Task: estimate the r2SCAN result for the (110) surface of thorium orthosilicate (space group No. 14).
Answer: E_surf 0.79 J/m²

Task: estimate the r2SCAN+rVV10 result for the (001) surface of In31 S32 Te16 W1 (space group No. 8).
Answer: E_surf 0.46 J/m²